Computed values

Mo2SeTe3 (P3m1, no. 156); rev-vdW-DF2; V/N 24 Å3/atom